Calculations on Ruddlesden-Popper Sr3Cr2O7 (I4/mmm) with DFT-r2SCAN yield an E_f of -2.8 eV atom⁻¹. Calculations on orthorhombic CoLa2O4 (Cmce, orthorhombic) with r²SCAN+U yield a crystal density of 6.83 g/cm³ and an E_hull (compound itself excluded from the hull) of 13 meV per atom. Calculations on Si2TeS (P21/m) with r²SCAN+rVV10 yield an E_f of -0.2 eV atom⁻¹. Calculations on cubic Sb4Se8Si (F-43m, cubic) with r²SCAN+rVV10 yield a crystal density of 5.09 g/cm³, an E_hull (compound itself excluded from the hull) of 39 meV per atom and a cohesive energy Ec of 3.19 eV atom⁻¹. With diffusion Monte Carlo on cohesion (with LDA's fixed nodes, against r²SCAN), we obtain for Li2O (Fm-3m) a DMC correction to the cohesive energy of 0.04 eV atom⁻¹. With DFT-r2SCAN, we obtain for trigonal AlFe4Ge (P3m1, trigonal) a largest site-resolved magnetic moment of 2.81 μ_B and a magnetisation μ0M of 0.93 T. Calculations on orthorhombic LiRb2S4V (Fddd, orthorhombic) with GW (G0W0 from HSE06) yield a theoretical band gap Eg of 3.5 eV. Calculations on monoclinic F5MoTl2 (C2/c, monoclinic) with r²SCAN+U yield a crystal density of 6.88 g/cm³ and an E_hull (compound itself excluded from the hull) of -43 meV per atom. With r²SCAN+rVV10, we obtain for the monoclinic Se6Sn5 (131) surface (C2/m, monoclinic) an E_vac − EF of 4.7 eV. Calculations on the orthorhombic AgF2 (001) surface with DFT-r2SCAN yield a surface formation energy of 0.2 J/m^2. With GW (G0W0 from HSE06), we obtain for orthorhombic Ba2Se3Zn (Pnma, orthorhombic) a theoretical band gap Eg of 3.4 eV. In experiments on CaF2 (Fm-3m), the cohesive energy is 1548 kJ/mol. Calculations on CaF2 (Fm-3m) with diffusion Monte Carlo on cohesion (with LDA's fixed nodes) yield a cohesive energy E_coh from diffusion quantum Monte Carlo of 5.45 eV atom⁻¹. Calculations on low-temperature La2O6W with DFT-r2SCAN yield a bulk modulus of 130 GPa. Calculations on hexagonal Al5Ba3 (P6_3/mmc, hexagonal) with DFT-r2SCAN yield a crystal density of 3.87 g/cm³, an E_hull (compound itself excluded from the hull) of 4 meV per atom, a cohesive energy Ec of 3.30 eV atom⁻¹ and an electronic density of states at the Fermi level N(EF) of 0.42 per eV per atom. With DFT-PBEsol, we obtain for monoclinic Mg2Ni7 (C2/m, monoclinic) (remark: the magnetic order is undecided) a largest site-resolved magnetic moment of 0.29 μ_B, a magnetisation μ0M of 0.19 T, a magnitude of the spin polarization at the Fermi level of 39 % and an energy gain of the FM state over the most stable alternative spin configuration of 2 meV per magnetic atom. With DFT-HSE06, we obtain for orthorhombic Cl4MgNa2 (Pbam, orthorhombic) a theoretical band gap Eg of 6.5 eV.